Simulation summary

Task: estimate the DFT-r2SCAN result for ordered SrHf0.5Ti0.5O3 [No. 123] (5 GPa).
Answer: absorption edge at α = 10 μm⁻¹ 3.685 eV, power reflection coefficient at 589 nm 15.08 %, refractive index at a wavelength of 589 nm 2.270, 589 nm extinction coefficient 0.000, refractive index at a wavelength of 193 nm 2.197 and 193 nm extinction coefficient 0.647

Task: estimate the GW (G0W0@PBEsol) result for Ge2S3H2 [No. 148] (6 GPa).
Answer: calculated bandgap energy 3.03 eV

Task: estimate the r2SCAN+rVV10 result for Re3Se2Te4 [P-6m2].
Answer: density of states within about 0.2 eV of the Fermi energy 0.492 states/eV per atom, spin polarisation of the electronic states near the Fermi level 71.38 % and maximum atom-resolved spin moment 0.904 μ_B

Q: What does MACE-MPA-0 (machine-learned potential) give for NbCo4Pt [No. 216]?
A: The longitudinal wave speed cL in a polycrystal is 5.395 km/s, the transverse elastic wave velocity in the polycrystal is 2.765 km/s and the θD from the mean sound velocity is 396.5 K.

In experiments on PbSnS2 (teallite, Pnma), the density is 6.36 g/cm³ (measured specific gravity).
Q: What does r2SCAN+rVV10 give for PbSnS2 [No. 38]?
A: The cell parameter a is 4.146 angstrom, the lattice parameter b is 4.102 angstrom, the lattice constant c is 11.64 angstrom, the theoretical density is 6.544 g/cm^3, the mean NN distance is 2.636 angstrom and the shortest Sn–neighbor distance in the first coordination shell is 2.523 angstrom.

Task: estimate the MS-PBEl result for V4Mn3Ru [No. 47].
Answer: mean atomic volume 12.2 A^3/atom

As measured, Al4SiO8 (2:1 mullite, Pbam) has a refractive index of 1.66 (approximate average index).
Task: estimate the HSE06+BSE result for Al4SiO8 [No. 12].
Answer: Eb (lowest direct exciton) 0.656 eV and BSE refractive index at 589 nm 1.738

Q: What does PBE0 give for Ta3N5 [No. 63] (shear strain of +2.25% between the [001] and [010] directions)?
A: The calculated minimum direct band gap is 3.090 eV.

Task: estimate the r2SCAN+rVV10 result for TaCuAl [No. 74].
Answer: E_form -0.32 eV/atom

Q: What does DFT-HSE06 give for Hf4CrC2N3 [No. 107] (cell parameters taken from Ti4CrC2N3)?
A: The calculated bandgap energy is 0.00 eV.

Task: estimate the PET-OMat-S (machine-learned potential) result for rock-salt GaTe [No. 225] (+1% axial strain along [110] at fixed cross-section).
Answer: ΔE vs. the undeformed cell 0.452 meV per atom and σ_uniaxial (tensile > 0) 0.568 GPa

Task: estimate the r2SCAN+SOC result for Cs2NaZnF6 [No. 225] ((111) biaxial strain, ε = +1%).
Answer: ΔE vs. the undeformed cell 0.840 meV per atom and average in-plane normal stress (+ tensile, − compressive) 0.788 GPa

Q: What does HSE06+D3(BJ) give for C28H14Cl2N4 [No. 2] ((001) biaxial strain, ε = +2.25%) (remark: doubtful: the k-mesh, or the interpolation on it, may be too coarse)?
A: The calculated bandgap energy is 0.19 eV.

Task: estimate the HSE06+D3(BJ) result for C4H6 [C2/m] (-2.25% biaxial strain in the (001) plane, other dimensions held).
Answer: calculated bandgap energy 6.09 eV

Q: What does MACE-MPA-0 (machine-learned potential) give for Pd2InTe [No. 187]?
A: The Voigt–Reuss–Hill shear modulus is 19.71 GPa, the Hill-averaged Young's modulus is 54.44 GPa, the C11 is 91.09 GPa, the C12 is 73.86 GPa, the C13 is 57.35 GPa and the C33 is 128.4 GPa.

Q: What does WC give for PbFe2F6 [No. 162]?
A: The magnetic moment is 0.89 Bohr magnetons per atom.

Task: estimate the r2SCANh result for Na2MnF6 [No. 162] (AFM, alternating (0001) planes).
Answer: maximum atom-resolved spin moment 2.620 μ_B and E − EFM (FM-initialized reference) -0.18 meV per Mn atom

Q: What does GAM give for Sc5Co [No. 12] (+1% (001) biaxial strain, out-of-plane dimension fixed)?
A: The calculated bandgap energy is 0.00 eV.

Q: What does rev-vdW-DF2 give for WNb3S7Te [No. 6] (1.5 GPa)?
A: The density of states within about 0.4 eV of the Fermi energy is 0.639 states/eV per atom.

Q: What does DFT-PBEsol give for In2BiSb [No. 11] ((100) biaxial strain, ε = +0.75%)?
A: The average in-plane normal stress (+ tensile, − compressive) is 0.376 GPa.

Task: estimate the DFT-r2SCAN result for TiZrCN [No. 160] ([1-100] axis strained uniaxially by -2.4%).
Answer: strain averaged over the two transverse directions 0.535 %

Task: estimate the mBEEF result for TiCrFe2Ir2Al2 [P-4m2] (remark: not the ground state).
Answer: magnetic moment 0.26 Bohr magnetons per atom

As measured, Li2ZnSiS4 (orthorhombic) has a band gap of 3.9 eV.
Q: What does DFT-r2SCAN give for Li2ZnSiS4 [No. 82]?
A: The calculated bandgap energy is 3.80 eV.

Q: What does DFT-HSE06 give for GdAgSe2 [I41md]?
A: The maximum atom-resolved spin moment is 6.861 μ_B.